Calculated properties

Crystal, System, Theory, Remark, Result
reduced-density amorphous InGaZnO4 (ρ = 5.24 g cm⁻³), "Ga atom (bonded to 4 O; 3.09 Å from the defect) at interstitial H (charge -1; as H on metal; nearest metals In at 1.9 Å, In at 2.1 Å, Ga at 3.1 Å, Ga at 3.1 Å and Zn at 3.4 Å)", r2SCAN, such values missed their lab check; a learned potential made the glass; usually not the lowest form at this charge, ⁷¹Ga quadrupolar coupling constant C_Q 15.4 MHz; EFG asymmetry parameter η 0.43
"indium gallium oxide (amorphous, 1 In per 2 Ga)", "Ga atom (bonded to 4 O at 1.81 to 1.86 Å), quenched sample no. 1, free of defects", HSE06 on r²SCAN geometries, such values missed their lab check; a learned potential made the glass, ⁷¹Ga quadrupolar coupling constant C_Q 11.7 MHz
"amorphous mixed oxide of indium, gallium and zinc in the atomic proportions 1:1:2", "Ga atom (neighbours O at 1.79, 1.84, 1.92 and 1.95 Å; nearest metal Zn at 2.73 Å; 2.45 Å from the defect) at interstitial H (charge +1; as a hydroxyl; nearest metals Ga at 2.5 Å, Zn at 2.6 Å, Zn at 2.6 Å, Ga at 2.7 Å and In at 2.7 Å)", HSE06 on r²SCAN geometries, such values missed their lab check; a learned potential made the glass, ⁷¹Ga quadrupolar coupling constant C_Q -28.9 MHz; EFG asymmetry parameter η 0.77
amorphous Ga2O3 (a-Ga2O3), "Ga atom (with a share of the trapped electrons; neighbours O at 1.87 and 1.91 Å; H at 1.66 Å; nearest metal Ga at 2.41 Å; 1.66 Å from the defect) at an O vacancy holding one H (charge -1; as H on metal; the missing O was bonded to 4 Ga; nearest metals Ga at 1.9 Å, Ga at 2.1 Å, Ga at 2.2 Å, Ga at 2.3 Å and Ga at 3.2 Å)", LAK on r²SCAN geometries, "such values missed their lab check; a learned potential made the glass; metals trap two of the electrons, and in HSE06 such forms are almost never as stable as charge +1", ⁷¹Ga quadrupolar coupling constant C_Q -22.3 MHz; EFG asymmetry parameter η 0.79
"amorphous mixed oxide of indium, gallium and zinc in the atomic proportions 1:3:2", "Ga atom (bonded to 4 O; 3.73 Å from the defect) at interstitial H (charge -1; as a hydroxyl; nearest metals Ga at 2.4 Å, In at 2.7 Å, In at 2.8 Å, Ga at 3.1 Å and Zn at 3.4 Å)", LAK on r²SCAN geometries, "such values missed their lab check; a learned potential made the glass; metals trap two of the electrons, and in HSE06 such forms are almost never as stable as charge +1", ⁷¹Ga quadrupolar coupling constant C_Q 12.1 MHz
amorphous In-Ga oxide (In:Ga = 2:1), "Ga atom (bonded to 4 O; 3.52 Å from the defect) at interstitial H (charge -1; as a hydroxyl; nearest metals Ga at 2.3 Å, In at 2.6 Å, Ga at 2.7 Å, In at 3.0 Å and Ga at 3.5 Å)", LAK on r²SCAN geometries, "such values missed their lab check; a learned potential made the glass; it may ionize in a larger cell; metals trap two of the electrons, and in HSE06 such forms are almost never as stable as charge +1; includes a lasting rearrangement of the glass", ⁷¹Ga quadrupolar coupling constant C_Q 32.1 MHz
"amorphous mixed oxide of indium, gallium and zinc in the atomic proportions 1:3:6", "Ga atom (bonded to 5 O; to 4 O without the defect; 2.42 Å from the defect) at interstitial H (charge -1; as a hydroxyl; nearest metals Zn at 2.4 Å, Ga at 2.4 Å, Zn at 2.6 Å, Ga at 2.9 Å and Zn at 3.2 Å)", LAK on r²SCAN geometries, "such values missed their lab check; a learned potential made the glass; it may ionize in a larger cell; metals trap two of the electrons, and in HSE06 such forms are almost never as stable as charge +1", ⁷¹Ga quadrupolar coupling constant C_Q 20.0 MHz
"indium gallium oxide (amorphous, 1 In per 5 Ga)", "Ga atom (bonded to 4 O; to 5 O without the defect; 2.22 Å from the defect) at an O vacancy holding one H (charge +1; as H on metal; the missing O was bonded to 3 Ga; nearest metals Ga at 2.0 Å, Ga at 2.2 Å, Ga at 2.7 Å, Ga at 3.0 Å and Ga at 3.3 Å)", HSE06 on r²SCAN geometries, such values missed their lab check; a learned potential made the glass; includes a lasting rearrangement of the glass, ⁷¹Ga quadrupolar coupling constant C_Q -26.2 MHz
"indium gallium oxide (amorphous, 1 In per 1 Ga)", "Ga atom (bonded to 4 O; 3.58 Å from the defect) at interstitial H (charge +1; as a hydroxyl; nearest metals Ga at 2.4 Å, In at 2.6 Å, Ga at 2.9 Å, In at 3.0 Å and In at 3.2 Å)", r2SCAN, such values missed their lab check; a learned potential made the glass, ⁷¹Ga quadrupolar coupling constant C_Q -9.1 MHz; EFG asymmetry parameter η 0.49
"gallium zinc oxide (amorphous, 2 Ga per 1 Zn)", "Ga atom (with a share of the trapped electrons; neighbours O at 1.90, 1.98, 2.01 and 2.11 Å; nearest metal Ga at 2.61 Å; 1.56 Å from the defect) at an O vacancy (charge 0; the missing O was bonded to 3 Ga; nearest metals Ga at 1.4 Å, Ga at 1.6 Å, Ga at 2.3 Å, Ga at 3.4 Å and Zn at 3.4 Å)", LAK on r²SCAN geometries, such values missed their lab check; a learned potential made the glass, ⁷¹Ga quadrupolar coupling constant C_Q -11.5 MHz; EFG asymmetry parameter η 0.47